First-principles data

At the r2SCAN level, iridium interstitial in amorphous SiOCN with 11% hydrogen (q = +2, ensemble mean over amorphous models, lowest-energy site in each) (remark: this method missed its lab check; the glass is a bond-switching model) shows a distance from Ir to its nearest atom of 2.02 Å.